{"compound": "zinc-blende BeS", "space_group": "F-43m", "system": "vanadium incorporated on the Be sublattice", "method": "DFT-HSE06", "(+1/0) level relative to the valence band maximum [eV]": 2.09, "(+1/0) level's depth below the conduction band minimum [eV]": 2.00, "(0/-1) level relative to the valence band maximum [eV]": 4.01, "(0/-1) level's depth below the conduction band minimum [eV]": 0.08}
{"compound": "T2-MgAl2C2", "system": "B_C", "method": "r2SCAN with HSE06 band edges", "(+1/0) level relative to the valence band maximum [eV]": 0.36, "(+1/0) level's depth below the conduction band minimum [eV]": 2.13, "(0/-1) level relative to the valence band maximum [eV]": 0.66, "(0/-1) level's depth below the conduction band minimum [eV]": 1.84}
{"compound": "ordered Cd0.25Zn0.75O", "space_group": "Pmn21", "system": "In_Cd", "method": "r2SCAN with HSE06 band edges", "remark": "further charges may be stable", "(+1/0) level relative to the valence band maximum [eV]": 1.96, "(+1/0) level's depth below the conduction band minimum [eV]": 0.02}
{"compound": "orthorhombic CaSnO3", "system": "N_O, Wyckoff 8d, x = 0.2, y = 0.55, z = 0.7", "method": "r2SCAN with HSE06 band edges", "(+3/+2) level relative to the valence band maximum [eV]": 0.91, "(+3/+2) level's depth below the conduction band minimum [eV]": 3.28, "(+2/+1) level relative to the valence band maximum [eV]": 1.42, "(+2/+1) level's depth below the conduction band minimum [eV]": 2.77, "(+1/0) level relative to the valence band maximum [eV]": 1.57, "(+1/0) level's depth below the conduction band minimum [eV]": 2.62}
{"compound": "rutile MgF2", "system": "Mg_i", "method": "DFT-HSE06", "remark": "further charges may be stable", "(+2/0) level relative to the valence band maximum [eV]": 8.04, "(+2/0) level's depth below the conduction band minimum [eV]": 1.44}
{"compound": "SrAgAsO4", "space_group": "Cmcm", "system": "N_O, on the 8f position with (x, y, z) = (0, 0.25, 0.56)", "method": "DD-RSH-CAM", "(+1/0) level relative to the valence band maximum [eV]": 1.67, "(+1/0) level's depth below the conduction band minimum [eV]": 3.40, "(0/-1) level relative to the valence band maximum [eV]": 3.05, "(0/-1) level's depth below the conduction band minimum [eV]": 2.02}
{"compound": "zinc-blende SiGe", "space_group": "F-43m", "system": "vacancy of Ge next to interstitial F, an ordered alloy", "method": "DFT-HSE06", "remark": "v_Ge–F_i(+1) can rearrange into a lower defect; v_Ge–F_i can rearrange into a lower defect", "(+1/-1) level relative to the valence band maximum [eV]": 0.08, "(+1/-1) level's depth below the conduction band minimum [eV]": 1.01}
{"compound": "monoclinic HfO2", "space_group": "P21/c", "system": "Sc on Hf's site next to Si on Hf's site", "method": "DFT-HSE06", "remark": "the host may rearrange around Sc_Hf–Si_Hf(+1)", "(+2/+1) level relative to the valence band maximum [eV]": 0.20, "(+2/+1) level's depth below the conduction band minimum [eV]": 5.48, "(+1/0) level relative to the valence band maximum [eV]": 0.42, "(+1/0) level's depth below the conduction band minimum [eV]": 5.27}
{"compound": "Mg2HgTe3", "space_group": "Cc", "system": "Te on Hg's site", "method": "r2SCAN+rVV10 with HSE06 band edges", "(-1/-2) level relative to the valence band maximum [eV]": 1.53, "(-1/-2) level's depth below the conduction band minimum [eV]": 0.54}
{"compound": "2H-CuInO2", "space_group": "P63/mmc", "system": "In_i", "method": "DFT-HSE06", "remark": "further charges may be stable", "(+2/+1) level relative to the valence band maximum [eV]": 0.31, "(+2/+1) level's depth below the conduction band minimum [eV]": 1.37}
{"compound": "SiSe2", "space_group": "P21/c", "system": "As_Se, site multiplicity 4, Wyckoff letter e, coordinates 0.42 0.17 0.4", "method": "DFT-HSE06", "(+1/0) level relative to the valence band maximum [eV]": 0.33, "(+1/0) level's depth below the conduction band minimum [eV]": 2.75, "(0/-1) level relative to the valence band maximum [eV]": 1.60, "(0/-1) level's depth below the conduction band minimum [eV]": 1.49}
{"compound": "YMgAlSe4", "space_group": "Imma", "system": "N_Se, site multiplicity 8, Wyckoff letter h, frac. coords 0 0.01 0.75", "method": "DD-RSH-CAM", "remark": "further charges may be stable", "(0/-1) level relative to the valence band maximum [eV]": 0.41, "(0/-1) level's depth below the conduction band minimum [eV]": 1.35}
{"compound": "Cd2BeO3", "space_group": "Cmc21", "system": "F_O, Wyckoff site 8b, x = 0.14, y = 0.19, z = 0.55", "method": "DFT-HSE06", "remark": "further charges may be stable", "(+1/0) level relative to the valence band maximum [eV]": 2.12, "(+1/0) level's depth below the conduction band minimum [eV]": 0.03}
{"compound": "Bi1 Ga1 Ir2 S6", "space_group": "P2₁/m", "system": "bismuth-on-iridium antisite defect, 2e (0.46, 0.25, 0.35)", "method": "DD-RSH-CAM", "remark": "further charges may be stable", "(+2/+1) level relative to the valence band maximum [eV]": 0.32, "(+2/+1) level's depth below the conduction band minimum [eV]": 1.43, "(+1/0) level relative to the valence band maximum [eV]": 0.62, "(+1/0) level's depth below the conduction band minimum [eV]": 1.14}
{"compound": "BiSnBS4", "space_group": "P21", "system": "B vacancy", "method": "r2SCAN+rVV10 with HSE06 band edges", "(+1/-1) level relative to the valence band maximum [eV]": 0.74, "(+1/-1) level's depth below the conduction band minimum [eV]": 1.31, "(-1/-3) level relative to the valence band maximum [eV]": 1.09, "(-1/-3) level's depth below the conduction band minimum [eV]": 0.96}
{"compound": "β-GeS2", "space_group": "P21/c", "system": "interstitial H", "method": "r2SCAN+rVV10 with HSE06 band edges", "(+1/-1) level relative to the valence band maximum [eV]": 2.17, "(+1/-1) level's depth below the conduction band minimum [eV]": 1.30}